Simulation summary

Task: estimate the r2SCAN result for AlGe in Cm.
Answer: light transmittance τv of a 10 nm layer 19 %

Task: estimate the r2SCAN result for SbAs3 in Pmm2.
Answer: light transmittance τv of a 10 nm layer 13 %

Task: estimate the r2SCAN result for SrAuSn in P-6m2.
Answer: light transmittance τv of a 10 nm layer 46 %

Task: estimate the r2SCAN result for Sc4SnC2Bi in P-6m2.
Answer: light transmittance τv of a 10 nm layer 29 %

Q: What does r2SCAN give for Sc4SnSbN2 in P-6m2?
A: The light transmittance τv of a 10 nm layer is 32 %.

Task: estimate the r2SCAN result for SrMgAu2Ge in Imm2.
Answer: light transmittance τv of a 10 nm layer 32 %

Task: estimate the r2SCAN result for Mg2RhGe in R3m.
Answer: light transmittance τv of a 10 nm layer 37 %

Q: What does r2SCAN give for Ca3Pd4Ge4 in Immm?
A: The light transmittance τv of a 10 nm layer is 40 %.

Q: What does r2SCAN give for ScGeO in P4/nmm?
A: The light transmittance τv of a 10 nm layer is 33 %.

Q: What does r2SCAN give for TiSnSe2 in R-3m?
A: The light transmittance τv of a 10 nm layer is 36 %.

Task: estimate the r²SCAN+rVV10 result for Ca2InSbAs in P21/m.
Answer: light transmittance τv of a 10 nm layer 41 %

Task: estimate the r2SCAN result for SrMgPt2Ga2 in P-3m1.
Answer: light transmittance τv of a 10 nm layer 36 %